Simulation summary

Calculations on Se-doped cubic BN (F-43m) with 6.25% of the N sites substituted (5.3×10²¹ cm⁻³) (periodic array of neutral dopants, at the undoped r2SCAN lattice, no spin-orbit coupling) with LAK on r2SCAN geometries (remark: not checked against measurements) yield a band velocity at E_F normalised to the undoped value after correction for band folding by the dopant array of 1, a spectral weight of the unfolded band at the Fermi surface of 83 %, a Se contribution to the band at the Fermi level of 11 % and a Fermi-surface band character from the original atom on the dopant site, before substitution of 2.0 %. With HSE06 on r2SCAN geometries, we obtain for MgZnO2 (Pmc21) with 12.5% of the Mg sites occupied by Si (2.6×10²¹ cm⁻³) (ordered alloy, periodic array of neutral dopants, at the undoped r2SCAN lattice, no spin-orbit coupling) (remark: not checked against measurements) a band velocity at E_F normalised to the undoped value after correction for band folding by the dopant array of 0.90, a spectral weight of the unfolded band at the Fermi surface of 85 %, a Si contribution to the band at the Fermi level of 1.4 % and a Fermi-surface band character from the original atom on the dopant site, before substitution of 1.0 %. With HSE06 on r2SCAN geometries, we obtain for Si-substituted BP (F-43m, P-site dopant fraction 6.25%, dopant concentration 2.7×10²¹ cm⁻³) (periodic array of neutral dopants, at the undoped r2SCAN lattice, no spin-orbit coupling) (remark: not checked against measurements) a band velocity at E_F normalised to the undoped value after correction for band folding by the dopant array of 0.99, a spectral weight of the unfolded band at the Fermi surface of 81 %, a Si contribution to the band at the Fermi level of 7.5 % and a Fermi-surface band character from the original atom on the dopant site, before substitution of 3.6 %. With r2SCAN meta-GGA, we obtain for BAs (F-43m) with Mg on 1.56% of the B sites (5.7×10²⁰ cm⁻³) (periodic array of neutral dopants, at the undoped r2SCAN lattice, no spin-orbit coupling) (remark: not checked against measurements; the mass is rough, as the band is strongly mixed) a band velocity at E_F normalised to the undoped value after correction for band folding by the dopant array of 0.80. With LAK on r2SCAN geometries, we obtain for β-Ga2O3 (C2/m) with V on 4.17% of the Ga sites (1.6×10²¹ cm⁻³) (periodic array of neutral dopants, site beside 6 O, at the undoped r2SCAN lattice, site symmetry m, no spin-orbit coupling) (remark: not checked against measurements) a v_doped/v_undoped (conduction band velocity, supercell folding corrected, at the filling level for one electron per dopant) of 0.97, a retained spectral weight (unfolded conduction band, at the level for 1 electron/dopant) of 96 %, a V-derived fraction of the conduction band (CB) at the nominal Fermi level for one electron per impurity of 1.3 % and a CB weight on replaced host atom (undoped, at E_F for n = N_dopant) of 2.1 %. Calculations on Tl-substituted InP (F-43m, In-site dopant fraction 6.25%, dopant concentration 1.2×10²¹ cm⁻³) (periodic array of neutral dopants, at the undoped r2SCAN+rVV10 lattice, no spin-orbit coupling) with HSE06 on r2SCAN geometries (remark: not checked against measurements) yield a v_doped/v_undoped (conduction band velocity, supercell folding corrected, at the filling level for one electron per dopant) of 1.01, a retained spectral weight (unfolded conduction band, at the level for 1 electron/dopant) of 80 %, a Tl-derived fraction of the conduction band (CB) at the nominal Fermi level for one electron per impurity of 14 % and a CB weight on replaced host atom (undoped, at E_F for n = N_dopant) of 3.5 %. Calculations on BP (F-43m) with Be on 3.12% of the B sites (1.3×10²¹ cm⁻³) (periodic array of neutral dopants, at the undoped r2SCAN lattice, no spin-orbit coupling) with r2SCAN meta-GGA (remark: not checked against measurements) yield a band velocity at E_F normalised to the undoped value after correction for band folding by the dopant array of 0.98, a spectral weight of the unfolded band at the Fermi surface of 90 %, a Be contribution to the band at the Fermi level of 3.6 % and a Fermi-surface band character from the original atom on the dopant site, before substitution of 1.4 %. Calculations on H_O-doped α-Ga2O3 (R-3c) at 2.08% O-site occupancy (1.3×10^21 cm^-3) (periodic array of neutral dopants, at the undoped r2SCAN lattice, no spin-orbit coupling) with r2SCAN meta-GGA (remark: not checked against measurements; the mass is rough, as the band is strongly mixed) yield a band velocity at E_F normalised to the undoped value after correction for band folding by the dopant array of 0.67. Calculations on Be-substituted AlAs (F-43m, Al-site dopant fraction 6.25%, dopant concentration 1.4×10²¹ cm⁻³) (periodic array of neutral dopants, at the undoped r2SCAN lattice, no spin-orbit coupling) with r2SCAN meta-GGA (remark: not checked against measurements) yield a band velocity at E_F normalised to the undoped value after correction for band folding by the dopant array of 1.01, a spectral weight of the unfolded band at the Fermi surface of 93 %, a Be contribution to the band at the Fermi level of 2.2 % and a Fermi-surface band character from the original atom on the dopant site, before substitution of 1.1 %. With LAK on r2SCAN geometries, we obtain for MgZnO2 (Pmc21) with 12.5% of the Mg sites occupied by Ga (2.6×10²¹ cm⁻³) (ordered alloy, periodic array of neutral dopants, at the undoped r2SCAN lattice, no spin-orbit coupling) (remark: not checked against measurements) a band velocity at E_F normalised to the undoped value after correction for band folding by the dopant array of 0.99, a spectral weight of the unfolded band at the Fermi surface of 93 %, a Ga contribution to the band at the Fermi level of 7.4 % and a Fermi-surface band character from the original atom on the dopant site, before substitution of 1.1 %. With HSE06 on r2SCAN geometries, we obtain for MgZnO2 (Pmc21) with 6.25% of the Mg sites occupied by Al (1.3×10²¹ cm⁻³) (ordered alloy, periodic array of neutral dopants, at the undoped r2SCAN lattice, no spin-orbit coupling) (remark: not checked against measurements) a band velocity at E_F normalised to the undoped value after correction for band folding by the dopant array of 1.02, a spectral weight of the unfolded band at the Fermi surface of 99 %, an Al contribution to the band at the Fermi level of 1.1 % and a Fermi-surface band character from the original atom on the dopant site, before substitution of 0.6 %. With LAK on r2SCAN geometries, we obtain for R3m InGaZnO4 with Sn substituted for 4% of the Zn atoms (4.9×10²⁰ cm⁻³) (crystal with Ga and Zn in separate layers, periodic array of neutral dopants, at the undoped r2SCAN lattice, no spin-orbit coupling) (remark: not checked against measurements; the mass is rough, as the band is strongly mixed) a band velocity at E_F normalised to the undoped value after correction for band folding by the dopant array of 1.15. With TASK on r2SCAN geometries, we obtain for Zn-substituted AlSb (F-43m, Al-site dopant fraction 6.25%, dopant concentration 1.1×10²¹ cm⁻³) (periodic array of neutral dopants, at the undoped r2SCAN+rVV10 lattice, no spin-orbit coupling) (remark: not checked against measurements) a band velocity at E_F normalised to the undoped value after correction for band folding by the dopant array of 1.01, a spectral weight of the unfolded band at the Fermi surface of 83 %, a Zn contribution to the band at the Fermi level of 3.7 % and a Fermi-surface band character from the original atom on the dopant site, before substitution of 0.8 %. With r2SCAN meta-GGA, we obtain for the P-4m2 phase of Si3Ge with antimony substituted for 1.56% of its germanium atoms (1.9×10²⁰ dopants per cm³) (ordered alloy, periodic array of neutral dopants, at the undoped r2SCAN lattice, no spin-orbit coupling) (remark: not checked against measurements) a band velocity at E_F normalised to the undoped value after correction for band folding by the dopant array of 1, a spectral weight of the unfolded band at the Fermi surface of 98 %, a Sb contribution to the band at the Fermi level of 2.0 % and a Fermi-surface band character from the original atom on the dopant site, before substitution of 0.6 %. Calculations on Ga-doped InAs (F-43m, 5.6×10²⁰ cm⁻³, 3.12% of In sites substituted) (periodic array of neutral dopants, at the undoped r2SCAN+rVV10 lattice, no spin-orbit coupling) with TASK on r2SCAN geometries (remark: not checked against measurements) yield a v_doped/v_undoped (conduction band velocity, supercell folding corrected, at the filling level for one electron per dopant) of 1, a retained spectral weight (unfolded conduction band, at the level for 1 electron/dopant) of 98 %, a Ga-derived fraction of the conduction band (CB) at the nominal Fermi level for one electron per impurity of 2.3 % and a CB weight on replaced host atom (undoped, at E_F for n = N_dopant) of 1.8 %. Calculations on InAs (F-43m) with Hg on 6.25% of the In sites (1.1×10²¹ cm⁻³) (periodic array of neutral dopants, at the undoped r2SCAN+rVV10 lattice, no spin-orbit coupling) with HSE06 on r2SCAN geometries (remark: not checked against measurements) yield a band velocity at E_F normalised to the undoped value after correction for band folding by the dopant array of 1.02, a spectral weight of the unfolded band at the Fermi surface of 81 %, a Hg contribution to the band at the Fermi level of 6.1 % and a Fermi-surface band character from the original atom on the dopant site, before substitution of 1.7 %.